Simulation summary

Calculations on Hg substituting for Ga (site 3 of 3) in Ga3AlO6 (R3) (1 in 12) with MACE-MPA-0 (machine-learned potential) yield a ΔE_sub of 5.81 eV. With PBEsol, we obtain for a niobium atom occupying a zirconium lattice site in WZrC₂ (R-3m) (1 in every 7 substituted) a ΔE_sub of 1.06 eV. With PET-MAD-S 1.6 (machine-learned potential), we obtain for a lanthanum atom occupying a barium lattice site in EuGe2-type BaSi₂ (1 in every 9 substituted) a ΔE_sub of -0.19 eV. With SevenNet-0 (machine-learned potential), we obtain for Ge substituting for Al (site 2 of 2) in GaAl3As4 (P-3m1) (1 in 12) a ΔE_sub of 0.71 eV. With MACE-MPA-0 (machine-learned potential), we obtain for an yttrium atom occupying a lanthanum lattice site in anti-Th3P4-type Bi₃La₄ (1 in every 16 substituted) a ΔE_sub of 0.35 eV. With PET-OMAD-S (machine-learned potential), we obtain for a bismuth atom occupying a mercury lattice site in HgCuBa₂S₄ (P4/mmm) (1 in every 4 substituted) a ΔE_sub of 0.84 eV. Calculations on a molybdenum atom occupying a niobium lattice site in NbZr₂C₂N (P-3m1) (1 in every 4 substituted) with PET-OMAD-S (machine-learned potential) yield a ΔE_sub of 1.39 eV. With optB88-vdW, we obtain for Cl substituting for S (site 2 of 3) in HfSnS3Se (P3m1) (1 in 12) (remark: doubtful: it includes the strain energy of another functional's geometry) a ΔE_sub of 0.04 eV. Calculations on a tellurium atom occupying a chlorine lattice site in SiPCl (P1) (1 in every 10 substituted) with LDA yield a ΔE_sub of 1.32 eV. Calculations on In substituting for Si in C54 TiSi2 (Fddd) (under +2.4% of biaxial strain in the (001) plane, 1 in 24) with LDA (remark: doubtful: it includes the strain energy of another functional's geometry) yield a ΔE_sub of 1.23 eV. Calculations on a sulfur atom occupying a phosphorus lattice site in SnPbPCl (R3m) (1 in every 7 substituted) with PBE yield a ΔE_sub of -0.42 eV. With PBEsol, we obtain for Ag substituting for Zn in C15 ZrZn2 (Fd-3m) (1 in 16) a ΔE_sub of 0.51 eV. Calculations on Ge substituting for Sn (6-fold site) in Co3Sn2S2 (R-3m) (1 in 8) with MACE-MPA-0 (machine-learned potential) yield a ΔE_sub of 0.42 eV. With PET-OMAD-S (machine-learned potential), we obtain for a selenium atom occupying a phosphorus lattice site in Ir₂BaP₂ (I4/mmm) (1 in every 10 substituted) a ΔE_sub of 1.01 eV. With PBEsol, we obtain for a tungsten atom occupying a niobium lattice site in NbAs (I4₁md) (1 in every 18 substituted) a ΔE_sub of 1.47 eV. With PBE, we obtain for a germanium atom occupying a phosphorus lattice site (next to 2 B) in GaB₂P₃ (I-4m2) (1 in every 15 substituted) a ΔE_sub of 1.17 eV. With r²SCAN, we obtain for an antimony atom occupying a tellurium lattice site in PtSeTe (P3m1) (1 in every 9 substituted) (remark: doubtful: it includes the strain energy of another functional's geometry) a ΔE_sub of -0.22 eV. Calculations on a tin atom occupying an indium lattice site (4-fold site) in In₂Ca₂O₅ (Ima2) (1 in every 8 substituted) with PBEsol (remark: doubtful: it includes the strain energy of another functional's geometry) yield a ΔE_sub of 0.55 eV. With PBEsol, we obtain for Sn substituting for Ga (site 1 of 2) in In2GaN3 (P3m1) (1 in 6) a ΔE_sub of 1.15 eV. Calculations on a nitrogen atom occupying a carbon lattice site (site 1 of 5) in SiC (P3m1) (1 in every 20 substituted) with r2SCAN+D3(BJ) (remark: doubtful: it includes the strain energy of another functional's geometry) yield a ΔE_sub of -0.10 eV. With PBE, we obtain for an antimony atom occupying a tin lattice site in SnPbSeTe (R3m) (1 in every 7 substituted) (remark: doubtful: the cells may differ in a second way, such as a distortion that only some of them made, so their differences needn't come from the stated change) a ΔE_sub of 0.78 eV. With SevenNet-0 (machine-learned potential), we obtain for a chlorine atom occupying an oxygen lattice site (site 1 of 4) in TaAlO₄ (C2/m) (1 in every 24 substituted) a ΔE_sub of 4.40 eV. With r²SCAN, we obtain for a zinc atom occupying a mercury lattice site (site 4 of 4) in Hg₄CdSe₄Te (Imm2) (1 in every 12 substituted) (remark: doubtful: it includes the strain energy of another functional's geometry) a ΔE_sub of -1.06 eV. With SCAN, we obtain for a bismuth atom occupying a germanium lattice site (site 1 of 3) in ordered Ge₀.₃Si₀.₇ (Cm) (1 in every 9 substituted) (remark: doubtful: it includes the strain energy of another functional's geometry) a ΔE_sub of 1.77 eV. Calculations on S substituting for P (site 4 of 5) in B6P5As (Cm) (1 in 15) with r²SCAN (remark: doubtful) yield a ΔE_sub of 1.89 eV. Calculations on a tin atom occupying an aluminum lattice site (site 4 of 4) in Al₄ZnMgO₈ (P1) (1 in every 8 substituted) with r²SCAN (remark: doubtful: it includes the strain energy of another functional's geometry) yield a ΔE_sub of 5.18 eV. Calculations on a silicon atom occupying an aluminum lattice site in Al₂Y (Fd-3m) (1 in every 16 substituted) with revTPSS (remark: doubtful: it includes the strain energy of another functional's geometry) yield a ΔE_sub of -0.24 eV. With LDA, we obtain for Sb substituting for V in rutile VO2 (P42/mnm) (1 in 8) a ΔE_sub of 3.18 eV. Calculations on Ti substituting for Ga (site 1 of 4) in InGa4AlP6 (P3m1) (1 in 12) with r²SCAN yield a ΔE_sub of 0.27 eV. Calculations on an aluminum atom occupying a zinc lattice site (site 1 of 2) in tarbuttite (HZn₂PO₅) (1 in every 8 substituted) with PET-OMat-S+D3(BJ) (machine-learned potential) yield a ΔE_sub of -2.50 eV. Calculations on O substituting for N in TaN (P63/mmc) (1 in 18) with SevenNet-l3i5 (machine-learned potential) yield a ΔE_sub of -0.58 eV. Calculations on a selenium atom occupying a sulfur lattice site in Hg₃S₂Te (C2) (1 in every 8 substituted) with revPBE+D3 yield a ΔE_sub of 0.34 eV.